Formula	Space group	Case	Theory	Remark	Result
rock-salt MgO with 4 Be for Mg in 16 formula units	-	one quasi-random cell, (111) film at +1% biaxial strain, space group P1, pseudocubic axes a ≤ b ≤ c, single domain at 0 K and fixed strain	LDA	not checked against measurements; for one orientation of the dopants; r2SCAN+rVV10 misses the rise in permittivity seen in real (Be,Mg)O films	out-of-plane dielectric constant between fields of ±1 MV/cm 9.32; out-of-plane induced polarization at 1 MV/cm 0.74 μC cm⁻²; stored energy density at an out-of-plane field of 1 MV/cm 0.37 J/cm³
Cl/Cu(110) with 1.4 Cl atoms nm⁻² adsorbed on the originally clean surface	-	removal of one surface atom as CuCl(g), 0.72 nm² slab cell	r²SCAN+rVV10	not checked against measurements; an upper bound	E$_{removal}$ (easiest site found, any ligands from the surface) 4.43 eV
amorphous SiO2 with 4.1 OH per nm²	-	reaction O-H* + Hf(NMe2)4 → O-Hf(NMe2)3* + HNMe2 (Hf(NMe2)4 = tetrakis(dimethylamido)hafnium) at a full inhibitor layer of butylphosphonic acid (bound by BuPO3H2 + OH* → PC4H10O3* + H2O; 3.4 per nm²), less one molecule per cell,, 1.45 nm² cell, gas at 10 Pa	transition-state theory on r²SCAN+rVV10	not checked against measurements; a higher saddle may lie on the way; an unconfirmed saddle; one patch of a glass that a learned potential made; the slab has a lower form; with estimated vibrations	log10(ν / s⁻¹) of the reaction out of the adsorbed state at 250 °C 13.1; decadic logarithm of the rate coefficient in s⁻¹ for reaction out of the adsorbed state at 250 °C 9.1
clean RuAl(110)	-	N atom (bonded to 2 C, and to Al and Ru of the surface) of intact adsorbed pyridine, at a coverage of 1.00/nm²	PBEsol ΔSCF on r²SCAN+rVV10 geometries	not checked against measurements	core-level N 1s binding-energy shift (relative to N bonded to 2 C in gaseous pyridine, after adding the adsorbate-free surface's work function) -1.31 eV
the aqueous cleavage of the Si-N bond of SiF3-N(SiH3)2 (a cluster model of silicon nitride) by HF with H3O⁺	-	3 further explicit waters, etchant at 1 mol/L, its parts already together, associative path	DLPNO-CCSD(T)/CBS//B3LYP-D4 plus ωB97M-V/SMD solvation	this method missed its lab check; the change with temperature is unreliable; ωB97M-V's Si-N barriers are far below those from measured etch rates	log₁₀(k$_{TST}$/s⁻¹) per bond (80 °C, [preassociated etchant] = 1 M) 3.3
gas-phase reaction WCl$_{5}$ + CH$_{3}$OH → W(CH$_{3}$O)Cl$_{4}$ + HCl	-	-	PW6B95-D3(BJ)//ωB97X-D3(BJ)	the same calculation in ωB97M-V missed its lab check on transition metals' reaction enthalpies; strong spin-orbit coupling is left out	heat of reaction ΔH at 298 K -40.0 kJ/mol
Li$_{5}$N$_{3}$Ni$_{3}$	P$\bar{6}$2m	at the r2SCAN equilibrium geometry	LAK	-	Fermi velocity averaged over the Fermi surface 6.16 ×10⁵ m/s
supported Ni_5 cluster on bare TiN(111), Ti-terminated	-	best structure from the search, no reaction with the substrate	r²SCAN+rVV10	this method missed its lab check; the slab's magnetism may be an artefact	energy per metal atom referenced to the bulk phase of the metal 0.04 eV; binding energy per atom relative to free atoms (positive = bound) 4.81 eV; energy cost of dividing into two surface-bound clusters with 3 and 2 atoms 0.62 eV
solid Ga(tBu-dad)I2	-	crystallizing as discrete molecules in P21, with Z = 2 for the primitive cell	rev-vdW-DF2	-	⟨Ga–I⟩ 2.556 Å; ⟨Ga–N⟩ 1.947 Å; shortest I···H contact between neighbouring molecules 3.14 Å; shortest intermolecular hydrogen–hydrogen contact distance 2.34 Å; shortest intermolecular carbon–carbon contact distance 3.61 Å
GaN	-	As-vacancy pair (AsN–VGa), M$_{tot}$ = 1 μ_B at q = -2, M$_{tot}$ = 0 μ_B at q = -3	r2SCAN	one charge would lose its carrier to a band; such values missed their lab check	emission FWHM at 0 K for hole capture in charge state -3 0.34 eV
gas-phase dissociation HfMeF3⁻ → HfF3⁻ + CH3	-	-	ωB97M-V//ωB97X-D3(BJ)	not checked against measurements	E$_{diss}$ at 0 K 2.33 eV
4H-SiC	P63mc	interstitial Co, 4H polytype, charge +1, spin 1, about C3v symmetry, nucleus: Si with 4 C at 1.86 to 1.93 Å and 1 Co at 2.52 Å, 2.52 Å from the atom with the most spin, mean of 3 alike	PBEsol on HSE06 geometries	-	integrated spin magnetization in the atom's Voronoi volume 0.004 electrons
an isolated pair of neutral Pd and Pb atoms	-	lowest electronic state found, relative to the separate atoms	scalar-relativistic CCSD(T)	not checked against measurements; lacks spin-orbit coupling, which matters here	V(r = 2 Å) 0.457 eV; V(r = 2.2 Å) -1.838 eV; V(r = 2.4 Å) -2.415 eV
substitutional Cl on Si sites at the (101) twin boundary of C54-TiSi$_{2}$	-	Γ = 1/0.80 atoms/nm², orthorhombic axes labelled so that a < b < c	RPBE	not checked against measurements	change in Griffith work of interfacial separation per solute atom (Rice-Wang, negative if embrittling), solute at the energetically preferred site on either fracture surface -3.70 eV
hexagonal MoTe$_{2}$	-	C interstitial (C$_\text{i}$)	G₀W₀@r²SCAN + r²SCAN+rVV10 relaxation energies	a lower state may be missing; a charge may not be stable; not converged with the cell's size; not checked against measurements	(+2/+1) level relative to the valence band maximum 0.20 eV; (+1/0) level relative to the valence band maximum 0.22 eV
polar orthorhombic (Pca21) HfO2 with Al on 12.5% of the cation sites, Ti on 6.25% of the cation sites and compensating vacancies on 3.12% of the O sites	-	stress-free, one quasi-random Hf26Al4Ti2O62 cell, uniform polarization reversal with the polar and spacer layers swapping roles	HSE06 on r²SCAN+rVV10 geometries	the polar phase is strongly distorted	calculated energy band gap (at the transition state) 4.67 eV
amorphous In-Ga-Zn oxide (In:Ga:Zn = 4:1:1)	-	In atom (bonded to 6 O; 3.21 Å from the defect) at an O vacancy holding two H (charge +2; as one H on metal and a hydroxyl; the missing O was bonded to 4 In; nearest metals In at 2.1 Å, In at 2.2 Å, In at 2.3 Å, In at 2.7 Å and In at 3.6 Å)	r2SCAN	such values missed their lab check, which had only other elements; a learned potential made the glass; includes a lasting rearrangement of the glass; the sign means little, as η is near 1	¹¹⁵In quadrupolar coupling constant C_Q 162 MHz; EFG asymmetry parameter η 0.94
non-crystalline In–Ga–Zn oxide with [In]:[Ga]:[Zn] = 2:3:1	-	Ga atom (neighbours O at 1.84, 1.86, 1.87, 1.88 and 2.14 Å; nearest metal Zn at 3.05 Å; 2.36 Å from the defect) at interstitial H (charge +1; as a hydroxyl; nearest metals Ga at 2.4 Å, In at 2.4 Å, Zn at 2.5 Å, Ga at 2.6 Å and Ga at 2.9 Å)	HSE06 ΔSCF on r²SCAN geometries	not checked against measurements; a learned potential made the glass; without the cell's charged background, about 0.2 eV higher per unit of positive charge	gallium 2p core-level binding energy minus its mean value in the film without defects 0.12 eV
threefold-coordinated Ge atom bonded to two Ge and one O, close to the Al$_{2}$O$_{3}$/Ge(001) interface	-	distance from interface 1 0.8 Å, within Ge, upper (001) face adjoining Al$_{2}$O$_{3}$	TASK	one site in one model; shallow levels aren't counted	Fermi-level-independent charge state within the band gap of Ge -1 e
a Si vacancy near the interface of SiO2 on the polar faces of 4H-SiC	-	3.2 Å into the 4H-SiC from interface 1, the Si face, (0001), of 4H-SiC against SiO2	HISS	one site in one model; one charge is only metastable; the same calculation in HSE06 missed its lab check	E$_{t}$ − E$_{v}$ (-3/-4), 4H-SiC 3.73 eV
gaseous Rh(thd)(CO)	-	name: carbonyl(2,2,6,6-tetramethyl-3,5-heptanedionato)rhodium	ωB97M-V//ωB97X-D3(BJ)	-	Rh 4d weight in the hole orbital created by vertical ionization 83 %; Rh 5s weight in the hole orbital created by vertical ionization 10 %; O 2p weight in the hole orbital created by vertical ionization 5 %; r.m.s. radius of the orbital that loses an electron on vertical ionisation 1.2 Å
amorphous Si$_{3}$N$_{4}$ surface with 4.3 NH$_{2}$ nm⁻² and 4.3 NH nm⁻²	-	reaction [C5H7O2]* + HfCl4 → Cl* + [C5H7O2]HfCl3 at a full inhibitor layer of acetylacetone (enol) (bound by Hacac + NH2* → C5H7O2* + NH3; 3.4 per nm²), A = 1.16 nm², P = 10 Pa	transition-state theory on r²SCAN+rVV10	not checked against measurements; its edge-sharing tetrahedra may be unusually reactive; one patch of a glass that a learned potential made; the slab has a lower form; with estimated vibrations	log10 of the net rate per site in s⁻¹ at 150 °C, ignoring competing reactions -25.6; log10 of the net rate per site in s⁻¹ at 250 °C, ignoring competing reactions -18.8; log10 of the net rate per site in s⁻¹ at 350 °C, ignoring competing reactions -16.0
gas-phase dissociative electron attachment e⁻ + WCl5(NHMe2) → WCl4(NHMe2) + Cl⁻	-	-	r²SCAN-D4//ωB97X-D3(BJ)	not checked against measurements	thermodynamic threshold (T = 0 K) -0.64 eV
O2 adsorbed on Ir(111)	-	-	optB88-vdW//rev-vdW-DF2	the same calculation in rev-vdW-DF2 missed its lab check on binding energies	harmonic-oscillator adsorption free energy at 10 Pa, 200 °C -0.38 eV; harmonic-oscillator adsorption free energy at 10 Pa, 300 °C -0.12 eV; harmonic-oscillator adsorption free energy at 10 Pa, 400 °C 0.12 eV
F atom elimination from WHF$_{4}$ upon gas-phase electron capture to leave the WHF$_{3}$⁻ anion	-	-	B2GP-PLYP-D3(BJ)//ωB97X-D3(BJ)	not checked against measurements; a ground state's spin is unsure	thermodynamic threshold (T = 0 K) 3.48 eV
strontium- and germanium-codoped wurtzite AlN, with 8.33% and 8.33% of cation sites occupied, respectively	-	0 GPa, Al$_{40}$Sr$_{4}$Ge$_{4}$N$_{48}$ quasirandom supercell, single configuration	PBEsol	the same calculation in r2SCAN+rVV10 missed its lab check	ε$_{∞}$,⊥ 4.98; optical dielectric constant along the c-axis 5.16
bare Mo(110)	-	ordered monolayer of the phosphonic acid C18H39O3P (R-PO(OH)2 → RPO3H* + ½ H2, R = octadecyl)	optB88-vdW on rev-vdW-DF2 geometries	this kind of calculation missed its lab check	coverage Γ of lowest E per molecule (tested at 3.58, 4.09 and 4.77) 4.77 molecules/nm²
clean NiSi(010) slab (Miller indices referred to the Pnma cell with b shortest)	-	C atom (in C2H5; bonded to 2 H and C, and to Si of the surface) of reacted ZnEt2 (split into C2H5Zn (on Ni and Si) and C2H5 (on Si)), at a coverage of 0.44/nm²	RPBE ΔSCF on r²SCAN+rVV10 geometries	its lab check passed, but had no case like this; the thin slab distorts; the surface is metastable, as it has a lower form; other products may be lower	C 1s BE (vs. E$_{F}$, one-point calibration to experiment) 283.71 eV
Pt	Fm$\bar{3}$m	shear displacement of 1/6[11$\bar{2}$] across the (111) slip plane	RPBE on r²SCAN geometries	not checked against measurements	unstable stacking-fault energy, relaxed only along the normal 285 mJ/m²; generalized stacking fault energy (GSFE) at the end of the slip path, relaxed only normal to the fault plane 280 mJ/m²
gas-phase DEA reaction PtOCl2 + e⁻ → PtCl2⁻ + O	-	-	PBE0-D3(BJ)//ωB97X-D3(BJ)	not checked against measurements; a ground state's spin is unsure	thermodynamic threshold (T = 0 K) -0.89 eV
Ti diffusion in bulk bcc W	-	-	RPBE	the same calculation in r2SCAN missed its lab check	energy penalty for substitutional occupancy by Ti relative to its most stable state there 0.00 eV; relative stability of the Ti_W–V_W pair (energy above the most stable Ti state there) 3.23 eV
antipolar orthorhombic (Pbca) HfO2 with La on 12.5% of the cation sites and F on 6.25% of the anion sites	-	stress-free, one quasi-random Hf28La4O60F4 cell	PBEsol	not checked against measurements	shortest axis of the pseudocubic unit cell 5.090 Å; intermediate-length cell edge in the pseudocubic setting 5.149 Å; largest of the three pseudocubic cell lengths 5.278 Å